Task: estimate the HSE06 at r2SCAN's lattice result for the S_O-B_Si associate in alpha-quartz silicon(IV) oxide (charge 0, C1 symmetry, local vibrational mode: the 2nd highest of 4) (remark: its lab check passed, but had no case like this).
Answer: ν_harm 1329 cm⁻¹

Q: What does PBEsol at r2SCAN's lattice give for the v_Si-B_Si associate in diamond cubic elemental silicon (Fd-3m, no. 227) (charge 0, Cs symmetry, local vibrational mode: the 2nd highest of 2)?
A: The harmonic frequency calculated in the 64-atom host supercell with one k-point is 682 cm⁻¹.